Computed values

1. Si(110) surface with all other sites capped by H, band of the bend of SiH bonded to two Cl and Si (the lower in wavenumber of 2 such; one mode per cell) at the reacting site after the step SiHCl3(g) → SiHCl2* + Cl* (at two bonded surface atoms (bare Si and bare Si)), in-plane cell area of 1.3 nm²: GGA-PBEsol (remark: the product may have lower forms) harmonic frequency 706 cm^-1
2. α-quartz SiO2(10-10) with 7.6 vicinal silanols per nm², band of the Si-O stretch of OH bonded to Si (mixed with the motion of the slab's own bonds; the lower in wavenumber of 2 such; 5 modes per cell), in-plane cell area of 1.3 nm²: GGA-PBEsol (remark: such values missed their lab check in r2SCAN+rVV10) intensity-weighted band centre (harmonic) 888 cm^-1